Nb2RuTe4 (C2/m) by DFT (r2SCAN) => nearest-neighbour Ru–Te distance 2.65 angstrom, nearest-neighbour Nb–Te distance 2.73 angstrom
BaCr3(BO3)4 (R32) by r²SCAN+U => nearest-neighbour B–O distance 1.35 angstrom, nearest-neighbour Cr–O distance 1.88 angstrom, nearest-neighbour Ba–O distance 2.57 angstrom